Simulation summary

[r²SCAN] CaAgGe (Imm2): formation enthalpy = -0.5 eV atom⁻¹
[r²SCAN] Sr2CuAgN (P4/mmm) (remark: metallic, and in good metals electrons carry most of the heat): bulk-to-shear modulus ratio = 1.89, longitudinal sound velocity = 4.27 km s⁻¹, sound velocity vT (shear mode) = 2.38 km s⁻¹, Debye sound velocity vD = 2.65 km s⁻¹, Debye temperature = 283 K, glass limit of κ_lat = 0.65 W/(m K)
[r2SCAN+rVV10] CsHgScCl₆ (P312): formation enthalpy = -1.9 eV atom⁻¹
[r2SCAN+rVV10] HgInGaTe₄ (I-4): elastic modulus c11 = 46.4 GPa, elastic modulus c12 = 25.2 GPa, elastic modulus c13 = 24.5 GPa, elastic modulus c33 = 44.8 GPa, elastic modulus c44 = 23.2 GPa, elastic modulus c66 = 25.9 GPa
[r2SCAN+rVV10] C₂H₁₂N₆O₈S₂Zn (I-42d): ∂Eg/∂p = 22.0 meV/GPa, calculated hydrostatic deformation potential of the gap (dE_g/dlnV) = -0.60 eV, calculated V(∂Eg^dir/∂V) = -0.58 eV, bulk modulus = 27.4 GPa
[r2SCAN+rVV10] La₄SnSiTe₂ (P2/m): tin 5p occupation number per atom = 3.0, occupied Sn 5p band center relative to the Fermi level = -0.79 eV, silicon 3p occupation number per atom = 3.1, occupied Si 3p band center relative to the Fermi level = -0.83 eV, tellurium 5s occupation number per atom = 1.6, occupied Te 5s band center relative to the Fermi level = -11.30 eV
[r²SCAN] AgSbSeS (P4/mmm): hyperbolic window width = 0.00 eV, average interband ε₂ between 800 and 2500 nm = 49
[r²SCAN] Eu(OH)Br (C2/m): VBM offset between the two spin channels = 4.47 eV, fully spin-polarised energy range at the bottom of the conduction band = 0.28 eV
[r2SCAN+rVV10] RbTlS (Pnma): energy above the convex hull = 0.0 meV/atom, atomisation energy per atom = 2.97 eV atom⁻¹, density = 5.53 g/cc, formation energy with SOC = -0.861 eV atom⁻¹
[r2SCAN+rVV10] RbAg₂SbCl₆ (R3): calculated bandgap = 3.0 eV
[r²SCAN] Sr₆PtZn₂ (P2₁/c): DOS at the Fermi level (SOC included) = 0.69 per eV per atom
[r²SCAN] Ca₆Zn₂N (Fm-3m): shortest Ca–N bond length = 2.37 Å, shortest Ca–Zn bond length = 3.51 Å
[r2SCAN+rVV10 shifted to the HSE06 gap] Na3Bi2NpTe6 (C2/m): calculated excess of the optical onset over the energy gap = 0.23 eV, E_onset (direct absorption, α = 10/μm) = 2.70 eV, linear absorption coefficient (direct transitions, 589 nm) = 0.00 per μm, ideal PCE at 0.5 μm absorber thickness (direct transitions only) = 12.1 %
[r2SCAN+rVV10] KInBrCl (P4mm): ab-plane hole mass = 0.29 m_0, mh* (∥ c) = 0.54 m_0
[r²SCAN] tetragonal lead(II) titanate: me* (DOS) = 3.3 m_0, NC (300 K) = 1.5e+20 cm⁻³, energy difference between the first and second conduction bands = 1.01 eV, valence-band hole effective mass = 0.57 m_0, hole DOS effective mass = 0.97 m_0, valence-band effective DOS at room temperature = 2.4e+19 cm⁻³
[r²SCAN] Fe₃Co₅ (I4mm): hyperbolic window width = 0.00 eV, average interband ε₂ between 800 and 2500 nm = 19
[r²SCAN] NbGeSb (P4/nmm): volume-normalised absorption cross-section of a small spherical particle in water over 400–700 nm = 5.6 μm²/μm³, volume-normalised absorption cross-section of a small spherical particle in water over 700–1350 nm = 2.6 μm²/μm³
[r²SCAN] Cu₂Au₂Zn₇ (C2/m): K0 = 117 GPa
[r2SCAN+rVV10] FrNaCl₂ (P4/nmm): formation enthalpy = -2.2 eV atom⁻¹
[r²SCAN] La3MgCo (C2/m): average La Bader charge = 0.76 e, average Mg Bader charge = -0.80 e, average Co Bader charge = -1.48 e
[r2SCAN+rVV10] C₈H₇N₅O₂ (P-1): hole mass 6° off the a-axis = 4.4 m_0, hole mass 11° off the c-axis = 12 m_0
[r²SCAN] YCo₂B₆ (Immm): K0 = 241 GPa
[r2SCAN shifted to the HSE06 gap] SrGe₃S₄ (Pm): 589 nm refractive index along an indicatrix axis inclined at 22° to a = 3.21, refractive index (589 nm, 24° from c) = 3.40, index of refraction for b-polarized light (589 nm) = 4.05
[r2SCAN shifted to the HSE06 gap] KCuGaF₆ (P2₁/c): E_onset (direct absorption, α = 1/μm) = 5.00 eV, calculated excess of the optical onset over the energy gap = 0.06 eV, E_onset (direct absorption, α = 10/μm) = 6.25 eV, linear absorption coefficient (direct transitions, 589 nm) = 0.00 per μm, ideal PCE at 0.5 μm absorber thickness (direct transitions only) = 0.0 %
[r2SCAN+rVV10] Bi3O2Se3 (I4/mmm): average Bader volume per Bi atom = 21.2 Å³, average Bader volume per O atom = 12.4 Å³, average Bader volume per Se atom = 30.7 Å³
[r2SCAN+rVV10] Sc₃HfSb₄ (Cmmm): volume-normalised absorption cross-section of a small spherical particle in water over 400–700 nm = 12 μm²/μm³, volume-normalised absorption cross-section of a small spherical particle in water over 700–1350 nm = 6.4 μm²/μm³
[r²SCAN] Pd₆Cu₅Sb (Cmmm): resistivity–mean free path product along the worst axis = 19.5 ×10⁻¹⁶ Ω m²
[r2SCAN+rVV10] Ag₂SiTeS₄ (P1): hole eff. mass (11° from [1−10]) = 0.77 m_0, hole eff. mass (10° from [111]) = 1.0 m_0, hole eff. mass (13° from [11−1]) = 2.1 m_0
[r2SCAN+rVV10] AlGeI (Cmcm): energy above the convex hull = 24 meV/atom, atomisation energy per atom = 3.39 eV atom⁻¹, density = 4.15 g/cc, formation energy with SOC = -0.295 eV atom⁻¹
[HSE06] C₁₆H₁₃ClN₂S (P-1): calculated bandgap = 2.4 eV
[HSE06] Ba₄SrBr₁₀ (I4/m): calculated bandgap = 5.7 eV
[r2SCAN shifted to the HSE06 gap] Ga2SiF6 (Pnnm): long-wavelength limit of the optical refractive index n∞ = 1.60, electronic dielectric constant = 2.55, refractive index at 589 nm = 1.63, optical anisotropy Δn in the long-wavelength limit = 0.067, optical birefringence at 589 nm = 0.083, Abbe number (νd) = 24